vdW-DF3-opt1 run on BaCaSb (100) surface [No. 129], 4.9 Å thin film finished: density of states within about 0.2 eV of the Fermi energy = 1.590 states/eV per atom
hybrid DFT (HSE06) run on Rb2TaSCl5 [I4mm], N substituting for S, 1 in 4 (remark: doubtful) finished: computed widest gap in the density of states around EF = 1.774 eV
DFT (r2SCAN) run on Ag4AlCu4 [No. 8] finished: computed band gap = 0.00 eV
hybrid DFT (HSE06) run on NV (110) surface [No. 109], 5.6 Å thin film finished: conduction band minimum below the vacuum level = 2.61 eV
PET-OMat-S (machine-learned potential) run on Sr3Zn3SiGe2 [R32] finished: K0 = 45 GPa
DFT (r2SCAN) run on AuNb2Pt9 [No. 123], neutral H_{i} center, 24-atom supercell, elemental reference states finished: E_f = 0.62 eV
DFT (PBEsol) run on Ta3TiV8 [No. 156], neutral Vac_{V} center (site 1 of 4), calculated in a cell of 36 atoms finished: density of states within about 0.4 eV of the Fermi energy = 1.220 states/eV per atom
r2SCAN+rVV10 run on Cd3Mg2Se2Te3 (010) surface [No. 44], 6.7 Å thin film finished: conduction band minimum below the vacuum level = 3.84 eV
hybrid DFT (HSE06) run on Zr5TiGa2C2 [Amm2] finished: density of states within about 0.4 eV of the Fermi energy = 0.502 states/eV per atom, mixing enthalpy with respect to Cmcm Ti3GaC and Cmcm Zr3GaC = 26.79 meV atom⁻¹
rMS-RPBEl run on Ba2LaO6Ta [No. 148] finished: computed widest gap in the density of states around EF = 3.948 eV, computed gap between the highest occupied and lowest unoccupied levels = 3.948 eV
DFT-LDA run on chalcopyrite As2CdSi, Y_{Cd} center, 1 of 8 replaced (remark: doubtful) finished: total spin magnetic moment of the cell = 0.009 μ_B, highest spin magnetic moment among all atomic sites = 0.001 μ_B
optB88-vdW run on AuCa2Pt (010) surface [No. 11], 8.8 Å thin film finished: electron work function = 3.35 eV
TM run on InAl5N3P3 [P3m1] finished: density of states within about 0.4 eV of the Fermi energy = 0.110 states/eV per atom
DFT (PBEsol) run on GeW3 [No. 223], neutral C_{i} center, W-rich case, periodic cell with 32 atoms finished: E_f = 3.68 eV
PET-OMAD-S (machine-learned potential) run on Pb4SSeTe2 [Cm], (010) surface, 4.4 Å film finished: surface formation energy = 0.25 J/m^2
DFT (r2SCAN) run on In2Al3P3As2 [Cm], (010) surface, 8.1 Å film finished: ionisation energy = 5.64 eV